PBEsol ΔSCF on HSE06 geometries run on Al₂O₃ on (0001) GaN, Ga atom (bonded to 4 N at 1.85 to 1.98 Å; 3.1 Å from the defect's centre; 4.2 Å into the GaN from the interface at the N face (000-1) of GaN) at a Ga vacancy (charge -2; spin moment 1 μB; 4.2 Å into the GaN from the interface at the N face (000-1) of GaN) in a stack (remark: atoms' shifts narrowly missed their lab check; one small model of the interface; the glass has partly ordered) finished: initial-state part of the Ga 2p shift (relative to the mean line inside the GaN without the defect) = -0.95 eV, final-state (screening) part of the Ga 2p shift (relative to the mean line inside the GaN without the defect) = -0.08 eV
PBEsol ΔSCF on HSE06 geometries run on fully strained Al₀.₂₅Ga₀.₇₅N on (0001) GaN, Ga atom (bonded to 3 N at 1.95 to 2.00 Å; 1.9 Å from the defect's centre; 0.9 Å into the GaN from the interface at the Ga face (0001) of GaN) at an N vacancy (charge 0; spin moment 1 μB; 1.6 Å into the GaN from the interface at the Ga face (0001) of GaN) in a stack (remark: atoms' shifts narrowly missed their lab check; one small model of the interface; the alloy is an ordered stand-in) finished: initial-state part of the Ga 2p shift (relative to the same atom without the defect) = 0.34 eV, final-state (screening) part of the Ga 2p shift (relative to the same atom without the defect) = -0.56 eV